Computed values

Formula & Symmetry & System & Theory & Theoretical bandgap [eV] \\
\hline
tetragonal Mo$_3$Co$_4$Ni$_5$ & P4/mmm & -1.5% uniaxial strain along [110] & DFT (LDA) & 0.00 \\